Simulation summary

DFT (r2SCAN) predicts that orthorhombic TiRhPdCu (space group Pmmm) has an intrinsic resistivity at 300 K of 14 μΩ cm.